With DFT-HSE06, we obtain for Mn2FeH6 in Fm-3m a theoretical band gap of 3.57 eV.
Calculations on Be27PoS26 in No. 216 with G0W0 with spin-orbit coupling yield a theoretical band gap of 3.65 eV.